sodium iron chloride (Na2FeCl4) (space group Pbam); r2SCAN+U shifted to the HSE06 gap; direct absorption edge (α = 1 μm⁻¹) 4.24 eV; calculated offset of the absorption onset above the band gap 0.17 eV; direct absorption edge (α = 10 μm⁻¹) 5.51 eV; coefficient of direct absorption for 589 nm light 0.00 per μm; maximum theoretical PV efficiency for a 0.5-micrometer-thick absorber (direct absorption only) 0.0 %